First-principles data

formula; symmetry; system; theory; surface energy [J/m2]
RbYTe2; No. 194; (10-11) surface plane, terminated by half a plane of Y, with Rb beneath; r2SCAN+rVV10; 0.6
sodium iron trifluoride; No. 63; (0 1 1) surface plane, F-terminated, with F and F beneath; r2SCAN+U; 0.6
BaZn2Sb2; No. 62; (1 0 1) surface plane, terminated by Zn (out of BaZn), with Ba (out of BaZn) and Sb beneath; r2SCAN+rVV10; 0.7
Ca2Zr3O8; No. 12; (1 0 0) surface plane, Ca-terminated, with 2 O beneath; r2SCAN; 0.8
Ge5AsTe4; No. 139; (1 1 0) surface plane, Ge5AsTe4-terminated, with Ge5AsTe4 beneath; r2SCAN+rVV10; 0.4
Y3Ag2Al7; No. 166; (10-11) surface plane, terminated by half a plane of Y, with Al beneath; r2SCAN; 1.4
Sr4FeSbO8; No. 65; (0 1 0) surface plane, terminated by 2 O, with 2 Sr beneath; r2SCAN+U; 0.8
Gd2TiO5; Pnma; (001) surface, ending in O over Gd; r2SCAN; 1.3
ZrNiGe; Pnma; (001) surface, ending in Ni over Ge; r2SCAN; 2.1
ZrMnRh2; No. 123; (1 1 1) surface plane, ZrMnRh2-terminated, with ZrMnRh2 beneath; r2SCAN; 2.0
La6BiO12; No. 148; (21-34) surface plane, terminated by 2 O, with LaO beneath; r2SCAN; 0.9
Sr3Al2As4; No. 15; (1 1 0) surface plane, AlAs-terminated, with Sr beneath; r2SCAN+rVV10; 0.8
Sn2SiS4; No. 14; (1 0 0) surface plane, Sn-terminated, with S beneath; r2SCAN+rVV10; 0.2
LaSi3N5; No. 19; (0 0 1) surface plane, N-terminated, with LaSiN beneath; r2SCAN; 2.2
MgFeF4; No. 65; (1 0 0) surface plane, F-terminated, with MgFeF2 beneath; r2SCAN+U; 0.7
Cd2OSe; No. 122; (1 1 0) surface plane, Cd-terminated, with OSe beneath; r2SCAN; 0.6
Sc6Te2Se; No. 12; (0 1 0) surface plane, Sc6Te2Se-terminated, with Sc6Te2Se beneath; r2SCAN; 1.2
LaSnO; No. 129; (1 0 0) surface plane, LaSnO-terminated, with LaSnO beneath; r2SCAN; 0.7
Mg4VN4; P-1; (010) surface, ending in Mg over Mg and 2 N; r2SCAN; 1.0
CdSn2As2; No. 166; (01-12) surface plane, Sn-terminated, with As beneath; r2SCAN+rVV10; 0.6
CaGa2As2; No. 166; (01-12) surface plane, terminated by half a plane of Ca, with Ga beneath; r2SCAN; 0.9
AgAu3Zn2; No. 65; (0 1 0) surface plane, Au-terminated, with Zn beneath; r2SCAN; 1.0
Mg2Nb2O7; No. 12; (1 1 0) surface plane, O-terminated, with O and Mg beneath; r2SCAN; 1.0
BiSbTe3; No. 11; (1 0 -1) surface plane, Te-terminated, with Te and Sb beneath; r2SCAN+rVV10; 0.2